Simulation summary

Crystal	Space group	Method	Remark	Heat of formation [eV per atom]
NiAg	P-6m2	DFT (r2SCAN)	doubtful: it includes the strain energy of another functional's geometry	0.3